With PBEsol on HSE06 geometries, we obtain for Cu at a substitutional site in Si (silicon) (charge -2, spin 1/2, about Cs symmetry, nucleus: Si with 4 Si at 2.36 to 2.37 Å, 5.72 Å from the atom with the most spin, mean of 2 alike) a spin-up minus spin-down electron count in the atom's Voronoi cell of 0.036 electrons. Calculations on a complex of an interstitial F atom and an interstitial F atom in alpha-quartz silica in P3₂21, trigonal (charge -1, spin 1/2, about C1 symmetry, nucleus: Si with 2 F at 1.66 to 1.70 Å and 4 O at 1.68 to 1.85 Å, 1.85 Å from the atom with the most spin) with DD-PBE0 on HSE06 geometries (remark: this charge is never the stable one; HSE06, which gave the structure, may spread the hole too far) yield a spin-up minus spin-down electron count in the atom's Voronoi cell of -0.013 electrons. Calculations on a N-for-O substitution in polar orthorhombic hafnia in Pca2₁, orthorhombic (charge +2, spin 1/2, on the O site with 3 Hf at a mean 2.10 Å, about C1 symmetry, nucleus: Hf with 7 O at 2.03 to 2.42 Å, 3.22 Å from the atom with the most spin) with DD-PBE0 on HSE06 geometries (remark: the electron may be partly the host's own) yield a spin-up minus spin-down electron count in the atom's Voronoi cell of 0.008 electrons. With PBEsol on HSE06 geometries, we obtain for an interstitial H atom in 3C-silicon carbide (3C polytype, charge 0, spin 1/2, about Cs symmetry, nucleus: Si with 1 H at 1.66 Å and 3 C at 1.82 Å, with the most spin) (remark: this charge is never the stable one; the cell is far too small for this state) a spin-up minus spin-down electron count in the atom's Voronoi cell of 0.090 electrons. With r2SCAN on HSE06 geometries, we obtain for P on Si's site next to interstitial O in beta-Si3N4 in P63/m (charge 0, spin 1/2, about Cs symmetry, nucleus: Si with 4 N at 1.73 to 1.75 Å, 3.34 Å from the atom with the most spin, mean of 2 alike) a spin-up minus spin-down electron count in the atom's Voronoi cell of 0.000 electrons. Calculations on a complex of a N-for-O substitution and an interstitial H atom in baddeleyite (zirconium dioxide) (charge -1, spin 1/2, on the O site with 3 Zr at a mean 2.09 Å, about C1 symmetry, nucleus: Zr with 6 O at 2.13 to 2.28 Å, 1 N at 2.17 Å and 1 H at 2.41 Å, with the most spin) with r2SCAN on HSE06 geometries (remark: this charge is never the stable one) yield a spin-up minus spin-down electron count in the atom's Voronoi cell of 0.256 electrons. With PBEsol on HSE06 geometries, we obtain for an interstitial F atom in InGaZnO₄ (IGZO) in P2/m, monoclinic (Ga and Zn ordered in rows, charge +2, spin 3/2, about Cs symmetry, nucleus: In with 6 O at 2.14 to 2.25 Å, 6.61 Å from the atom with the most spin, mean of 2 alike) a spin-up minus spin-down electron count in the atom's Voronoi cell of 0.000 electrons. With DFT-HSE06, we obtain for a vacancy of O in Si2N2O in Cmc21 (charge -1, spin 1/2, about C1 symmetry, nucleus: Si with 3 N at 1.79 to 1.84 Å and 1 Si at 2.38 Å, with the most spin) a spin-up minus spin-down electron count in the atom's Voronoi cell of 0.277 electrons, a Np↑ − Np↓ in the atom's PAW sphere of 0.051 electrons and a d-orbital spin population in the atom's PAW sphere of 0.029 electrons.